As measured, undoped TiO2 (phase not stated) has a band gap of 3.15 eV (approximate). r²SCAN gives a Mn_Ti center in baddeleyite-type TiO2 (1 in 8) a calculated maximum gap around the Fermi energy of 2.110 eV and a calculated energy gap between occupied and unoccupied states of 2.110 eV.
r²SCAN predicts that a (001) film of Ni3Bi2Te2 (about 12 Å thick (on the ordered crystal's own axes), with Sb for the outermost Bi) has a WF of 4.68 eV.
optPBE-vdW gives a neutral C_i center in YPd3Al2 (P63/mmc, No. 194) (36-atom cell) an electronic DOS in a window of about ±0.4 eV centered on the Fermi energy of 0.442 states/eV per atom.
HSE06 predicts that an O_P center in NiAs-type AlP (1 in 24) (remark: doubtful: it includes the strain energy of another functional's geometry) has an energy of substitution of -3.12 eV.
PET-OMat-S (machine-learned potential) gives MgY4Te5 (I4/m, No. 87) a Hill shear modulus of 20.21 GPa, a Hill-averaged Young's modulus of 53.93 GPa, a C11 of 97.69 GPa, a C12 of 32.96 GPa, a C13 of 24.81 GPa and a C33 of 128.6 GPa.
GGA-PBEsol predicts that BaMnRhP2 (F222, No. 22) has a V/N of 18.5 Å³/atom.
r2SCAN+SOC predicts that a neutral V_In center (next to 4 In and 8 Sc) in Sc2HfIn3 (P4/mmm, No. 123) (24-atom cell) has an electronic DOS in a window of about ±0.4 eV centered on the Fermi energy of 0.798 states/eV per atom.
PET-OMat-S (machine-learned potential) predicts that a Hf4NiGe4(110) slab (C2/m, No. 12) (3.5 Å film) has a surface energy of 1.89 J/m^2.
PET-MAD-S 1.6 (machine-learned potential) predicts that Sc4RuAg3 (P4/mmm) has a Hill shear modulus of 41.90 GPa, a Hill-averaged Young's modulus of 108.6 GPa, a C11 of 149.8 GPa, a C12 of 49.34 GPa, a C13 of 70.11 GPa and a C33 of 118.9 GPa.
GGA-PBEsol predicts that PtSeTe (P21/m, No. 11) has an electronic DOS in a window of about ±0.4 eV centered on the Fermi energy of 0.350 states/eV per atom.
MS-B86bl gives VH4O2ICl (Cm) (remark: not the ground state; doubtful: it relaxed to a cell whose proportions differ from the given one's by over 8%) an E_f of -0.92 eV/atom.
vdW-DF2 gives Sc substituting for Ir in IrO2 (P42/mnm) (1 in 8) (remark: doubtful: it includes the strain energy of another functional's geometry) an energy of substitution of -6.89 eV.